DFT results

Within r2SCAN meta-GGA, AlBeNd3S4Se3 (space group P63mc, no. 186) is found to have a bulk modulus of 63 GPa.
The (010) surface of Ba3Pt7Au8 (space group Cmmm) was studied in r2SCAN meta-GGA, where its work function φ equals 3.9 eV.
Al4Co9Fe3 (space group Pm-3m, no. 221) was studied in r2SCAN meta-GGA, where its atomic volume equals 11 A^3/atom.
Within r2SCAN+rVV10, HgO7Zn6 (space group C2, no. 5) is found to have an atomic volume of 12 A^3/atom.
Within the study of a defect (r2SCAN, against HSE06's band edges), an interstitial hydrogen atom in AlBe2Cu3Hg2In2Te10 (space group C2, no. 5) is found to have a mid-gap defect formation energy in the most favourable chemical-potential limit of 1.86 eV.
DyTe2Tl (space group R-3m, no. 166) was studied in r2SCAN+rVV10 (remark: 4f moments left out), where its magnetization M equals 0.0 μB/atom.
Ag24In7Si (space group Pm-3m) was studied in r2SCAN meta-GGA, where its magnetization M equals 0.0 μB/atom.
Within r2SCAN meta-GGA, TiW8 (space group I4/mmm, no. 139) is found to have a theoretical density of 17.67 g/cc, an E_compound − E_competing phases of 0 meV/atom, a cohesive energy of the solid of 7.66 eV/atom and a DOS(EF) of 0.31 per eV per atom.
Ba2ScRuAsO3 (space group P4/nmm) was studied in r2SCAN+rVV10, where its theoretical E_gap equals 0.0 eV.
AlTe (space group P63/mmc, no. 194) was studied in HSE06 hybrid DFT, where its theoretical Eg (direct) equals 2.53 eV.
Within r2SCAN meta-GGA, Sc7O3N4 (space group R3) is found to have a heat of formation of -2.7 eV/atom.
Within r2SCAN meta-GGA, As4Si2Zr3 (space group Pnma, no. 62) is found to have an atomic volume of 18 A^3/atom.
O3RaZr (space group Pm-3m, no. 221) was studied in r2SCAN+rVV10, where its bulk modulus equals 165 GPa.
Within r2SCAN+rVV10, KO12RbSn2Ti2Y2 (space group P21, no. 4) is found to have a heat of formation of -2.9 eV/atom.
AlGaO3 (space group R-3, no. 148) (ion: Cu, by: interstitial, directions: 1) was studied in a search for hops corrected in HSE06 (with a learned potential, which alone relaxed some or all structures), where its HSE06-calculated migration energy Em of Cu_i along the easiest route equals 1.40 eV.
Within HSE06 hybrid DFT, N2O7Ti5 (space group C2/m, no. 12) is found to have a theoretical E_gap of 2.4 eV.
HfPt3Sb2Sc2Sn (space group Cmc21, no. 36) was studied in r2SCAN+rVV10, where its bulk modulus equals 116 GPa.
Within r2SCAN meta-GGA, a (100)-oriented surface of As2Cs3Er (space group Pccm, no. 49) (remark: may be polar) is found to have a surface energy per unit area of 0.3 J/m2.
A (110)-oriented surface of C53Si (space group F-43m, no. 216) was studied in r2SCAN meta-GGA, where its surface energy per unit area equals 4.6 J/m2.
CsNaWOF6 (space group Cmc21) was studied in r2SCAN meta-GGA, where its heat of formation equals -3.0 eV/atom.
Within r2SCAN meta-GGA, As3IrRh5 (space group Amm2, no. 38) is found to have a theoretical density of 11.66 g/cc, an E_compound − E_competing phases of 198 meV/atom, a cohesive energy of the solid of 5.06 eV/atom and a DOS(EF) of 0.82 per eV per atom.
Within r2SCAN+rVV10, B3PbSc2 (space group P-6m2, no. 187) (NM calculation) is found to have an atomic volume of 14 A^3/atom.
Within r2SCAN meta-GGA, CsNaTeOF6 (space group Cmc21) is found to have a theoretical density of 4.10 g/cc, an E_compound − E_competing phases of 28 meV/atom and a cohesive energy of the solid of 3.59 eV/atom.
Within HSE06 hybrid DFT, lead-tin yellow type I (O4Pb2Sn) (space group P42/mbc, no. 135) is found to have a magnetization M of 0.0 μB/atom.